Computed values

PBE0-D3(BJ) on r2SCAN+rVV10 geometries predicts that the reaction Al-O + H2 → Al-H + H-O of one molecule with one Al-O bond in HfAl2O5 (amorphous) (at the bond site of the lowest-energy saddle point identified) (remark: barely checked against measurements; a learned potential made the glass; probably about 0.2 eV too low, to judge by coupled cluster on molecules; the search is unsure in glasses with a metal) has a reaction barrier measured from the molecule's most stable state beside the bond of 0.20 eV.

DD-PBE0 on HSE06 geometries predicts that C on O's site next to Si on Hf's site in HfO2 [Pca21] (charge -1, spin 1/2, on the O site with 4 Hf at a mean 2.18 Å, about C1 symmetry, nucleus: Hf with 6 O at 2.04 to 2.25 Å and 1 C at 2.32 Å, 2.32 Å from the atom with the most spin) (remark: this charge is never the stable one; the electron may be partly the host's own) has a Voronoi atomic spin population ρ of 0.045 electrons.